DFT results

Within r²SCAN+rVV10, bis(2,4-dimethylpentadienyl)ruthenium adsorbed on a full inhibitor layer of (dimethylamino)trimethylsilane (bound by SiMe3(NMe2) + H* → SiC3H9* + C2H7N; 0.7 per nm²) on SiOCH, modeled as methylated amorphous SiO2 with 2.8 Si-CH3 and 1.4 OH per nm² (1.45 nm² supercell) (remark: one patch of a glass that a learned potential made; the slab may have a lower form) is found to have a closest approach of the molecule's H to any surface O atom of 2.55 angstrom, a z(Ru, precursor) − z(top heavy atom, undisturbed layer) of 1.2 angstrom and a Bader net charge of the adsorbate of 0.01 e.